1. BeHgMgS₃ (#156): PET-OMAD-S+D3(BJ) (machine-learned potential) formation energy -0.9 eV per atom
2. AuAg₉ (#83): DFT-PBEsol formation energy 0.0 eV per atom
3. PdPtSi₂ (#11): optB88-vdW formation energy -0.5 eV per atom
4. Ag2Mn2TiSe6 (P-31m): MACE-MPA-0 (machine-learned potential) formation energy -0.5 eV per atom
5. rock-salt HgS (Fm-3m): PBEsol+D3(BJ) formation energy -0.2 eV per atom [experiment: HgS (phase not stated): formation enthalpy -58.2 kJ/mol, or -0.302 eV/atom (298 K)]
6. Sn₂Pb₄Se₅Te (#156): PET-OMAD-S (machine-learned potential) formation energy -0.5 eV per atom
7. SnAgZr (#139): MACE-MPA-0 (machine-learned potential) formation energy -0.3 eV per atom
8. SnInCuCo₃ (#156): r²SCAN-L formation energy 0.2 eV per atom